Relaxed structures from a DFT study of Hf on In's site near the interface of amorphous HfO2 on amorphous In3GaZn2O8

They can include metastable forms and reference structures, such as a clean host or a free molecule. Learned potentials proposed many of the starting structures, and made any amorphous part.

A periodic cell (Ga10Hf41In29O160Zn20, net moment 1 μB), relaxed in r2SCAN:
260
Lattice="11 0 0 0 11 0 0 0 26.6804" pbc="T T T"
O 4.348 5.739 0.326
In 1.724 9.244 0.263
O 5.062 0.014 0.505
Ga 0.835 4.079 0.742
O 3.481 8.262 0.718
O 10.497 5.383 0.905
In 9.634 1.826 0.954
Zn 5.065 1.88 1.082
O 0.415 7.769 1.122
O 7.007 5.299 1.427
Zn 6.906 7.39 1.417
O 7.406 9.658 1.47
O 8.855 7.34 1.582
In 9.607 9.389 1.792
O 0.573 2.602 1.901
O 0.693 10.214 1.889
In 1.886 0.955 1.958
O 1.942 5.05 1.977
In 4.866 9.515 1.958
In 3.659 6.511 2.108
Zn 7.213 0.42 2.275
In 8.883 5.257 2.344
O 3.569 2.167 2.415
Ga 0.737 6.45 2.413
O 9.22 0.406 2.476
O 6.43 2.285 2.497
Zn 5.916 4.128 2.458
O 9.149 3.202 2.823
O 5.391 7.614 2.753
O 3.125 10.418 2.925
Zn 3.024 3.805 3.295
O 2.117 7.341 3.304
O 4.597 5.032 3.479
O 5.78 10.719 3.545
O 10.514 5.897 3.671
In 1.532 9.256 3.701
Zn 4.234 0.865 3.83
O 10.263 9.09 3.889
Zn 7.716 2.435 3.976
In 10.992 3.409 3.996
O 0.654 1.313 4.282
O 7.898 5.623 4.257
In 9.931 0.127 4.513
In 5.766 6.596 4.662
In 9.239 7.386 4.665
O 1.858 3.966 4.798
O 7.279 8.101 4.905
O 7.997 0.709 4.966
In 6.635 9.958 5.333
O 3.483 1.36 5.486
O 7.085 3.119 5.712
O 3.835 6.933 5.689
O 9.883 3.748 5.757
O 1.849 9.342 5.766
Ga 8.065 4.694 5.888
In 1.521 1.156 6.222
In 2.623 5.279 6.208
O 6.32 5.537 6.384
O 4.744 9.732 6.373
O 10.643 0.057 6.545
Ga 3.349 8.493 6.526
O 9.923 7.906 6.562
Ga 4.24 0.442 6.904
Zn 5.495 3.608 6.888
In 7.619 1.438 6.982
Zn 0.316 9.178 6.973
O 7.479 10.363 7.228
O 5.555 1.596 7.422
O 3.82 4.27 7.515
O 8.852 5.305 7.49
O 0.991 5.419 7.517
Hf 10.579 3.982 7.687
O 2.706 0.349 7.911
O 0.844 2.366 7.884
Ga 9.121 7.076 7.952
O 9.096 2.365 8.081
Zn 6.292 6.101 8.185
O 2.81 8.095 8.258
In 10.237 0.516 8.575
O 6.317 4.106 8.81
O 7.517 7.556 8.756
O 0.482 9.752 8.87
Zn 1.466 6.738 8.979
In 6.994 9.665 9.098
Zn 2.12 1.932 9.334
O 10.416 7.019 9.281
Zn 5.41 1.312 9.429
In 2.63 9.803 9.518
In 4.295 4.464 9.576
O 4.954 10.384 9.603
O 7.29 1.227 9.691
O 10.07 4.252 9.726
O 9.029 10.019 9.749
In 7.986 3.369 9.763
O 5.252 6.446 9.842
O 3.974 2.441 9.883
O 2.628 5.654 10.232
Ga 10.509 8.793 10.27
O 10.417 1.209 10.5
O 2.294 0.46 10.732
O 1.327 8.016 10.72
Ga 9.802 5.916 10.774
In 6.998 7.06 11.017
O 8.017 5.253 11.143
In 3.736 7.203 11.126
O 1.64 2.97 11.165
O 6.635 9.093 11.176
In 8.511 0.57 11.259
O 9.159 7.659 11.331
In 10.605 3.026 11.601
O 3.527 9.168 11.612
Ga 5.14 10.129 11.58
Zn 0.751 0.382 11.841
O 8.5 2.706 11.76
In 3.55 1.917 11.924
O 4.05 4.079 12.081
In 2.021 4.79 12.106
O 10.794 9.694 12.08
O 5.433 0.897 12.228
O 10.852 5.219 12.159
O 5.387 6.765 12.547
In 1.343 8.359 12.797
Zn 8.05 4.222 12.904
O 10.808 1.5 13.149
In 9.123 8.797 13.105
O 8.066 10.703 13.052
O 2.579 6.591 13.186
Ga 4.975 5.102 13.263
O 2.602 0.994 13.564
O 5.207 9.858 13.678
O 6.395 4.099 13.791
O 1.216 3.922 13.947
O 10.707 7.498 13.865
Zn 5.868 8.048 13.993
O 7.719 7.681 14.056
Hf 6.355 0.429 14.226
Zn 3.378 10.37 14.337
O 9.2 4.591 14.409
Hf 10.974 5.59 14.382
Zn 9.772 0.712 14.683
Hf 1.177 2.024 14.693
O 2.24 8.771 14.681
O 4.309 5.296 14.999
O 5.194 1.937 15.091
O 8.072 0.442 15.406
Hf 3.136 6.993 15.354
O 0.479 10.94 15.376
Zn 8.286 6.716 15.569
O 10.426 2.422 15.663
O 4.896 7.979 15.676
Hf 5.813 3.903 15.771
O 1.486 5.912 15.832
O 2.456 2.385 16.224
O 5.846 10.768 16.178
O 10 5.958 16.252
O 3.109 10.729 16.286
O 7.478 2.812 16.376
Hf 9.253 3.865 16.431
O 6.94 5.461 16.379
Hf 1.362 9.74 16.672
Hf 4.337 1.211 16.85
O 7.645 7.955 17.04
Hf 5.815 8.944 17.204
Hf 7.79 0.929 17.329
O 4.651 3.415 17.344
O 2.504 7.832 17.283
O 10.802 8.297 17.371
O 0.141 4.118 17.587
Hf 0.65 6.425 17.661
O 9.484 10.695 17.66
Hf 2.024 3.325 17.911
O 9.242 2.092 18.244
O 8.626 4.66 18.21
O 5.943 1.283 18.314
Hf 7.076 6.03 18.347
Hf 9.044 8.817 18.333
O 5.31 7.397 18.429
O 4.492 9.913 18.522
O 7.227 10.036 18.521
O 1.292 10.677 18.471
O 3.361 1.884 18.673
O 2.19 5.192 18.714
O 0.895 2.144 19.119
Hf 10.487 0.573 19.23
O 5.978 4.825 19.343
Hf 5.239 3.007 19.443
Hf 10.053 3.688 19.431
Hf 3.603 8.157 19.368
O 10.681 5.88 19.498
O 8.347 7.198 19.486
O 1.488 7.726 19.735
O 10.013 9.492 19.995
Hf 5.905 10.71 20.04
Hf 2.503 0.677 20.09
O 6.831 2.446 20.499
Hf 1.53 5.786 20.641
O 4.52 1.047 20.724
O 9.825 1.95 20.703
O 8.716 4.51 20.726
O 3.626 6.589 20.654
O 2.722 9.712 20.731
O 5.091 9.048 20.909
O 0.638 0.188 21.003
O 0.49 4 21.032
O 4.28 3.697 21.131
Hf 9.297 6.355 21.14
Hf 0.705 9.079 21.192
O 7.34 10.671 21.384
O 2.298 1.931 21.712
O 0.105 6.985 21.878
Hf 7.496 3.485 21.993
Hf 0.315 2.149 22.083
O 8.033 7.619 22.086
Hf 4.401 5.499 22.213
O 6.415 5.204 22.379
O 2.262 5.64 22.534
Hf 4.152 2.155 22.648
Hf 3.911 9.136 22.591
Hf 8.214 9.532 22.661
O 1.967 8.565 22.819
O 10.229 9.402 22.792
O 4.195 0.036 23.108
O 8.863 5.372 23.077
O 6.192 2.36 23.245
O 8.907 2.612 23.27
O 4.808 7.368 23.269
O 4.039 4.058 23.619
O 0.604 0.676 23.718
O 0.442 3.257 23.808
Hf 7.263 6.59 23.801
Hf 1.355 6.869 23.828
O 8.622 10.921 24.247
O 7.279 8.653 24.258
Hf 9.728 4.208 24.54
O 3.216 1.841 24.551
Hf 7.529 1.705 24.674
Hf 10.513 10.248 24.69
O 6.138 0.189 24.913
O 10.937 5.907 24.904
O 3.755 9.2 24.85
O 5.762 5.791 24.995
O 2.808 6.304 25.048
O 0.587 8.5 25.236
Hf 4.129 0.123 25.255
Hf 1.175 1.896 25.264
O 8.043 3.515 25.477
O 8.409 6.267 25.487
Hf 3.865 4.312 25.593
Hf 4.493 7.381 25.591
Hf 7.285 9.893 26.072
O 10.846 0.567 26.194
O 10.598 3.121 26.189
O 9.291 9.148 26.214
O 5.298 3.141 26.34
O 2.171 3.51 26.278
Zn 6.761 4.683 26.305
Hf 10.034 7.109 26.356
O 2.385 0.31 26.494
O 6.053 8.284 26.544
O 7.935 0.965 26.632

A periodic cell (Ga10Hf41In29O160Zn20, charge +1), relaxed in r2SCAN:
260
Lattice="11 0 0 0 11 0 0 0 26.6804" pbc="T T T"
O 4.353 5.745 0.336
In 1.722 9.247 0.258
O 5.058 0.028 0.522
Ga 0.843 4.082 0.745
O 3.474 8.268 0.732
O 10.511 5.394 0.926
In 9.644 1.826 0.954
Zn 5.058 1.893 1.082
O 0.403 7.79 1.139
O 7.013 5.306 1.434
Zn 6.909 7.395 1.423
O 7.41 9.656 1.478
O 8.855 7.344 1.614
In 9.607 9.398 1.791
In 1.9 0.959 1.936
O 0.585 2.609 1.92
O 0.694 10.229 1.898
O 1.945 5.055 1.984
In 4.87 9.515 1.954
In 3.655 6.52 2.11
Zn 7.206 0.44 2.225
In 8.885 5.258 2.349
O 3.569 2.171 2.424
Zn 5.907 4.137 2.442
Ga 0.73 6.452 2.412
O 9.217 0.414 2.485
O 6.428 2.297 2.503
O 9.153 3.205 2.835
O 5.386 7.618 2.766
O 3.125 10.421 2.926
Zn 3.023 3.812 3.289
O 2.109 7.341 3.31
O 4.599 5.035 3.481
O 5.784 10.732 3.537
O 10.513 5.909 3.68
In 1.529 9.259 3.682
Zn 4.229 0.862 3.834
O 10.258 9.103 3.894
Zn 7.711 2.429 3.977
In 10.997 3.406 3.998
O 0.644 1.314 4.299
O 7.901 5.63 4.262
In 9.923 0.136 4.513
In 5.767 6.596 4.66
In 9.233 7.39 4.651
O 1.859 3.977 4.793
O 7.278 8.109 4.899
O 7.995 0.71 4.974
In 6.627 9.965 5.317
O 3.474 1.353 5.488
O 7.086 3.115 5.714
O 9.884 3.74 5.749
O 3.829 6.933 5.681
O 1.835 9.349 5.745
Ga 8.064 4.69 5.885
In 1.517 1.134 6.227
In 2.624 5.279 6.21
O 4.732 9.732 6.345
O 6.319 5.539 6.378
O 10.631 0.046 6.541
O 9.917 7.898 6.549
Ga 3.335 8.499 6.506
Ga 4.234 0.436 6.907
Zn 5.496 3.603 6.89
In 7.611 1.432 6.994
Zn 0.31 9.169 6.968
O 7.457 10.356 7.216
O 5.548 1.592 7.414
O 3.827 4.277 7.512
O 8.855 5.3 7.478
O 0.992 5.415 7.509
Hf 10.579 3.976 7.682
O 2.697 0.329 7.904
O 0.843 2.355 7.876
Ga 9.118 7.07 7.943
O 9.101 2.357 8.068
Zn 6.288 6.093 8.184
O 2.786 8.099 8.228
In 10.239 0.514 8.574
O 7.514 7.55 8.74
O 6.319 4.098 8.802
O 0.473 9.748 8.857
Zn 1.463 6.734 8.98
In 6.989 9.654 9.089
Zn 2.11 1.926 9.337
O 10.411 7.014 9.27
Zn 5.41 1.308 9.433
In 2.621 9.788 9.52
In 4.295 4.458 9.581
O 4.957 10.381 9.581
O 7.294 1.229 9.671
O 10.066 4.247 9.714
O 9.022 10.019 9.733
In 7.989 3.369 9.76
O 5.252 6.437 9.84
O 3.97 2.435 9.87
O 2.627 5.654 10.223
Ga 10.501 8.791 10.264
O 10.414 1.206 10.496
O 2.288 0.452 10.723
O 1.319 8.019 10.704
Ga 9.799 5.913 10.766
In 6.998 7.054 11.018
O 8.016 5.248 11.132
In 3.742 7.184 11.144
O 1.637 2.966 11.152
O 6.629 9.085 11.159
In 8.508 0.568 11.252
O 9.155 7.657 11.321
In 10.603 3.021 11.608
O 3.529 9.159 11.578
Ga 5.138 10.123 11.571
Zn 0.752 0.379 11.846
O 8.496 2.702 11.75
In 3.548 1.912 11.918
O 4.052 4.08 12.061
In 2.018 4.783 12.1
O 10.849 5.213 12.146
O 10.789 9.69 12.069
O 5.43 0.893 12.205
O 5.396 6.759 12.546
In 1.336 8.35 12.787
Zn 8.046 4.215 12.902
O 8.054 10.695 13.035
O 10.803 1.496 13.147
In 9.121 8.795 13.101
O 2.59 6.591 13.158
Ga 4.973 5.095 13.26
O 2.596 0.989 13.551
O 5.199 9.855 13.662
O 6.389 4.087 13.783
O 1.211 3.917 13.934
O 10.703 7.489 13.85
O 7.718 7.678 14.049
Zn 5.867 8.048 13.995
Hf 6.352 0.425 14.225
Zn 3.374 10.369 14.337
O 9.196 4.58 14.403
Hf 10.966 5.582 14.379
Zn 9.773 0.713 14.691
Hf 1.178 2.019 14.695
O 2.24 8.764 14.664
O 4.305 5.295 14.992
O 5.189 1.931 15.084
O 8.069 0.434 15.397
Hf 3.134 6.995 15.353
O 0.482 10.94 15.371
Zn 8.28 6.717 15.569
O 10.428 2.423 15.662
O 4.894 7.979 15.674
Hf 5.811 3.898 15.768
O 1.481 5.911 15.821
O 2.456 2.385 16.221
O 9.994 5.953 16.246
O 5.843 10.763 16.171
O 3.105 10.724 16.283
O 7.476 2.805 16.371
Hf 9.248 3.863 16.433
O 6.941 5.455 16.377
Hf 1.358 9.738 16.677
Hf 4.335 1.207 16.849
O 7.643 7.952 17.04
Hf 5.812 8.941 17.206
Hf 7.788 0.924 17.326
O 4.655 3.41 17.341
O 2.498 7.83 17.274
O 10.799 8.292 17.37
O 0.137 4.118 17.587
Hf 0.646 6.42 17.655
O 9.483 10.692 17.659
Hf 2.019 3.323 17.912
O 9.238 2.09 18.243
O 8.623 4.657 18.214
O 5.942 1.279 18.313
Hf 7.072 6.027 18.348
Hf 9.042 8.814 18.334
O 5.305 7.394 18.427
O 4.49 9.912 18.523
O 7.225 10.034 18.521
O 1.289 10.676 18.471
O 3.359 1.884 18.672
O 2.187 5.191 18.713
O 0.891 2.143 19.122
Hf 10.483 0.572 19.232
O 5.978 4.821 19.347
Hf 5.237 3.003 19.441
Hf 10.05 3.688 19.433
Hf 3.604 8.157 19.374
O 10.68 5.882 19.5
O 8.341 7.197 19.489
O 1.491 7.728 19.739
O 10.013 9.489 19.997
Hf 5.905 10.71 20.04
Hf 2.501 0.677 20.09
O 6.827 2.438 20.503
Hf 1.529 5.787 20.641
O 4.518 1.045 20.727
O 9.822 1.951 20.706
O 8.718 4.51 20.737
O 3.626 6.585 20.657
O 2.719 9.713 20.738
O 5.086 9.045 20.91
O 0.635 0.19 21.005
O 0.49 3.999 21.035
O 4.285 3.694 21.137
Hf 9.295 6.358 21.139
Hf 0.704 9.079 21.194
O 7.336 10.668 21.391
O 2.299 1.929 21.716
O 0.104 6.986 21.883
Hf 7.491 3.48 21.991
Hf 0.315 2.15 22.079
O 8.03 7.621 22.094
Hf 4.402 5.495 22.212
O 6.416 5.202 22.386
O 2.262 5.639 22.538
Hf 4.152 2.153 22.648
Hf 3.908 9.137 22.591
Hf 8.208 9.534 22.67
O 1.964 8.566 22.827
O 10.223 9.407 22.8
O 4.202 0.035 23.116
O 8.866 5.38 23.091
O 6.193 2.36 23.258
O 8.9 2.614 23.28
O 4.804 7.37 23.278
O 4.039 4.057 23.625
O 0.605 0.675 23.724
O 0.44 3.255 23.815
Hf 7.265 6.589 23.803
Hf 1.354 6.866 23.827
O 7.276 8.65 24.272
O 8.617 10.922 24.267
Hf 9.729 4.208 24.542
O 3.215 1.838 24.557
Hf 7.527 1.712 24.685
Hf 10.513 10.252 24.691
O 6.139 0.192 24.932
O 10.937 5.909 24.917
O 3.745 9.202 24.863
O 5.762 5.795 25.002
O 2.807 6.304 25.06
O 0.583 8.502 25.245
Hf 4.132 0.123 25.258
Hf 1.178 1.901 25.26
O 8.055 3.512 25.5
O 8.404 6.275 25.507
Hf 3.868 4.319 25.596
Hf 4.491 7.383 25.589
Hf 7.288 9.888 26.074
O 10.849 0.574 26.202
O 10.608 3.131 26.205
O 9.294 9.15 26.229
O 2.182 3.504 26.292
Zn 6.772 4.697 26.305
O 5.306 3.154 26.351
Hf 10.035 7.111 26.361
O 2.386 0.309 26.505
O 6.04 8.297 26.566
O 7.931 0.967 26.66

A periodic cell (Ga10Hf41In29O160Zn20, charge +1), relaxed in HSE06:
260
Lattice="11 0 0 0 11 0 0 0 26.6804" pbc="T T T"
O 4.348 5.794 0.334
In 1.719 9.244 0.261
O 5.039 0.051 0.543
O 3.481 8.3 0.727
Ga 0.837 4.077 0.757
O 10.514 5.398 0.934
In 9.665 1.813 0.952
Zn 5.055 1.905 1.111
O 0.414 7.791 1.129
O 7.043 5.324 1.435
Zn 6.911 7.411 1.422
O 7.429 9.675 1.469
O 8.865 7.365 1.596
In 9.608 9.412 1.792
In 1.921 0.951 1.897
O 0.601 2.588 1.918
O 0.695 10.231 1.895
O 1.945 5.069 1.973
In 4.857 9.534 1.959
In 3.659 6.546 2.106
Zn 7.205 0.441 2.246
O 3.558 2.169 2.446
Zn 5.92 4.154 2.417
In 8.902 5.277 2.362
Ga 0.734 6.461 2.407
O 9.224 0.427 2.49
O 6.446 2.311 2.513
O 9.185 3.23 2.848
O 5.382 7.643 2.766
O 3.109 10.425 2.923
Zn 3.024 3.838 3.271
O 2.115 7.366 3.28
O 4.609 5.057 3.453
O 5.769 10.732 3.549
O 10.502 5.973 3.673
In 1.521 9.264 3.675
Zn 4.198 0.855 3.853
O 10.247 9.122 3.893
Zn 7.735 2.44 3.979
In 0.007 3.382 4.015
O 7.911 5.647 4.266
O 0.613 1.323 4.352
In 9.916 0.136 4.526
In 5.759 6.602 4.658
In 9.224 7.412 4.654
O 1.853 4.019 4.768
O 7.266 8.118 4.892
O 7.993 0.702 4.974
In 6.612 9.963 5.321
O 3.445 1.322 5.516
O 7.104 3.119 5.718
O 9.894 3.755 5.747
O 3.814 6.922 5.684
O 1.821 9.334 5.731
Ga 8.068 4.698 5.879
In 2.614 5.269 6.219
In 1.502 1.097 6.256
O 4.719 9.725 6.34
O 6.321 5.544 6.362
Ga 3.322 8.493 6.499
O 10.619 0.027 6.557
O 9.905 7.884 6.551
Ga 4.229 0.42 6.927
Zn 5.508 3.604 6.896
In 7.605 1.43 6.984
Zn 0.302 9.156 6.971
O 7.429 10.366 7.216
O 5.546 1.587 7.401
O 3.842 4.301 7.509
O 8.852 5.287 7.478
O 0.994 5.394 7.519
Hf 10.574 3.957 7.68
O 2.694 0.301 7.922
O 0.849 2.346 7.872
Ga 9.122 7.049 7.946
O 9.106 2.33 8.05
Zn 6.291 6.078 8.178
O 2.759 8.107 8.218
In 10.216 0.495 8.583
O 7.514 7.54 8.729
O 6.323 4.094 8.809
O 0.449 9.738 8.867
Zn 1.466 6.722 8.992
In 6.994 9.631 9.081
Zn 2.111 1.909 9.345
O 10.404 6.999 9.277
Zn 5.423 1.315 9.427
In 2.595 9.767 9.531
In 4.292 4.454 9.571
O 5.004 10.389 9.564
O 7.306 1.276 9.69
O 10.048 4.231 9.709
O 9.002 10.023 9.738
In 7.996 3.369 9.758
O 5.248 6.417 9.843
O 3.973 2.44 9.874
O 2.64 5.649 10.236
Ga 10.489 8.781 10.27
O 10.405 1.193 10.496
O 2.289 0.434 10.729
O 1.303 8.02 10.711
Ga 9.792 5.899 10.769
In 6.988 7.034 11.002
O 1.632 2.956 11.148
O 8.014 5.247 11.133
O 6.623 9.051 11.144
In 3.758 7.158 11.166
In 8.498 0.582 11.251
O 9.146 7.647 11.313
O 3.556 9.136 11.513
Ga 5.149 10.113 11.544
In 10.609 3.005 11.602
O 8.516 2.709 11.749
Zn 0.741 0.365 11.843
In 3.55 1.901 11.91
O 4.039 4.062 12.079
In 2.019 4.764 12.095
O 10.852 5.192 12.133
O 10.78 9.672 12.076
O 5.419 0.876 12.195
O 5.405 6.733 12.549
In 1.305 8.31 12.786
Zn 8.037 4.201 12.907
O 8.041 10.687 13.013
O 2.596 6.579 13.135
In 9.104 8.787 13.079
O 10.816 1.494 13.15
Ga 4.96 5.079 13.271
O 2.611 0.998 13.547
O 5.195 9.851 13.653
O 6.38 4.078 13.788
O 10.683 7.462 13.83
O 1.217 3.911 13.922
Zn 5.865 8.044 13.988
O 7.723 7.719 14.082
Hf 6.353 0.412 14.217
Zn 3.367 10.364 14.333
O 9.192 4.574 14.406
Hf 10.961 5.56 14.367
O 2.235 8.757 14.629
Zn 9.791 0.726 14.717
Hf 1.192 2.013 14.69
O 4.311 5.296 15.001
O 5.205 1.921 15.091
Hf 3.126 6.998 15.347
O 8.071 0.443 15.385
O 0.5 10.948 15.385
Zn 8.283 6.722 15.577
O 10.447 2.438 15.658
O 4.888 7.976 15.673
Hf 5.821 3.895 15.773
O 1.477 5.901 15.798
O 2.463 2.379 16.225
O 10.003 5.944 16.236
O 5.857 10.76 16.176
O 3.117 10.715 16.285
O 7.483 2.803 16.379
Hf 9.253 3.86 16.439
O 6.952 5.447 16.383
Hf 1.37 9.736 16.69
Hf 4.342 1.21 16.849
O 7.642 7.941 17.062
O 2.463 7.826 17.233
Hf 5.811 8.935 17.205
Hf 7.787 0.921 17.318
O 4.667 3.389 17.338
O 10.791 8.289 17.38
O 0.14 4.12 17.591
Hf 0.645 6.414 17.631
O 9.473 10.694 17.669
Hf 2.02 3.322 17.908
O 9.248 2.092 18.236
O 8.64 4.666 18.214
O 5.947 1.272 18.322
Hf 9.043 8.816 18.348
Hf 7.083 6.026 18.352
O 5.312 7.396 18.434
O 4.499 9.902 18.528
O 7.222 10.03 18.519
O 1.29 10.681 18.475
O 3.365 1.893 18.677
O 2.184 5.192 18.701
O 0.9 2.146 19.123
Hf 10.488 0.579 19.23
O 5.984 4.81 19.327
Hf 5.245 2.998 19.449
Hf 10.058 3.693 19.433
Hf 3.645 8.16 19.425
O 10.697 5.897 19.5
O 8.349 7.197 19.499
O 1.534 7.742 19.761
O 10.026 9.499 19.998
Hf 5.899 10.707 20.032
Hf 2.501 0.692 20.095
O 6.83 2.442 20.515
Hf 1.542 5.797 20.632
O 4.519 1.044 20.727
O 9.835 1.96 20.7
O 8.723 4.514 20.734
O 3.642 6.557 20.66
O 2.724 9.737 20.759
O 5.068 9.032 20.909
O 0.64 0.205 21.002
O 0.494 4.008 21.029
Hf 9.312 6.356 21.137
O 4.313 3.694 21.159
Hf 0.716 9.09 21.195
O 7.321 10.638 21.386
O 2.308 1.939 21.722
O 0.119 6.995 21.879
Hf 7.493 3.494 21.996
Hf 0.323 2.164 22.074
O 8.054 7.618 22.103
Hf 4.402 5.497 22.239
O 6.421 5.216 22.397
O 2.265 5.644 22.535
Hf 3.906 9.154 22.61
Hf 4.162 2.158 22.658
Hf 8.22 9.53 22.667
O 1.97 8.573 22.831
O 10.234 9.413 22.799
O 4.222 0.048 23.129
O 8.873 5.375 23.083
O 6.204 2.366 23.267
O 8.901 2.626 23.28
O 4.799 7.385 23.278
O 4.045 4.056 23.646
O 0.605 0.69 23.719
O 0.431 3.262 23.817
Hf 7.281 6.591 23.803
Hf 1.359 6.872 23.821
O 7.296 8.65 24.27
O 8.626 10.917 24.259
O 3.217 1.835 24.568
Hf 9.724 4.225 24.552
Hf 7.548 1.712 24.677
Hf 10.527 10.259 24.685
O 10.948 5.92 24.919
O 3.755 9.218 24.855
O 6.15 0.204 24.956
O 5.769 5.821 25.006
O 2.821 6.318 25.049
O 0.597 8.514 25.245
Hf 4.141 0.132 25.27
Hf 1.178 1.918 25.25
O 8.046 3.516 25.486
O 8.43 6.256 25.493
Hf 3.854 4.357 25.611
Hf 4.502 7.407 25.589
Hf 7.316 9.897 26.069
O 10.861 0.585 26.19
O 10.601 3.135 26.214
O 9.315 9.158 26.226
O 2.172 3.519 26.288
Zn 6.777 4.706 26.306
O 5.273 3.22 26.426
Hf 10.042 7.118 26.369
O 2.385 0.298 26.505
O 7.964 0.974 26.644
O 6.051 8.322 26.56
